DFT results

Compound; Symmetry; System; Functional; V/N [Å3/atom]
BaAu4Bi2; R-3m; +2% biaxial strain in the (0001) plane; GGA-PBE; 28.6